DFT results

crystal & space group & system & theory & remark & result \\
\hline
WN & P63mc & (10-10) surface, 7.5 Å film & DFT-r2SCAN & doubtful: the cells may differ in a second way, such as a distortion that only some of them made, so their differences needn't come from the stated change & surface energy per unit area 1.41 J m⁻² \\
Bi$_2$V$_3$ & R-3m & - & WC & - & density of states within about 0.4 eV of the Fermi energy 0.946 states/eV per atom \\